* La4C4SO3 (Cm): r2SCAN (remark: doubtful: the cell and its end members may not have kept one structure) formation energy referenced to the C2/m phases of LaCO and LaCS 94.24 meV/atom
* CaMg2Zn3 (#123): HSE06 N(E) within ~0.4 eV of EF 0.333 states/eV per atom
* AsBa4ITe2 (#139): r2SCAN (remark: doubtful) direction-averaged optical dielectric constant 5.749, directionally averaged long-wavelength refractive index 2.398
* AuN2SiTi4 (#187): PBEsol V/N 13 Å³ per atom